Computed values

DFT-HSE06 gives Mg₂SiS₄ [P-3m1] (+2% strain along [11-20], no Poisson relaxation) a mean distance to the nearest neighbour of 2.263 Å, a shortest distance from Mg to its first shell of neighbours of 2.564 Å and a longest distance from Mg to its first shell of neighbours of 2.749 Å.